* trigonal Cs₂Mg₃SnP₄ [P-3m1]: r2SCAN+rVV10 heat of formation -0.69 eV per atom
* orthorhombic Ca₂SnO₄ (calcium orthostannate) [Pbam]: r2SCANh net magnetic moment μ 0.00 μ_B/atom